Simulation summary

Sr2LaWO6 (C2/m), under biaxial strain of +1% in the (001) plane / DFT (r2SCAN) / unit-cell parameter a 10.23 angstrom / b 6.004 angstrom / c lattice constant 6.004 angstrom / D_calc 6.502 g/cm³ / average nearest-neighbour interatomic distance 2.129 angstrom / shortest W–neighbor distance in the first coordination shell 1.968 angstrom
NiCdF6 (R-3), uniaxially strained by +2% along [0001] / hybrid DFT (HSE06) / m_e* 2.88 mₑ